We ran GGA-PBE on a P dopant on a C site in ZrNbCN [#123] (at a (001) biaxial strain of +3.6% (ordered structure's axes), site fraction 1/8) and found that its density of states within about 0.4 eV of the Fermi energy is 0.374 states/eV per atom.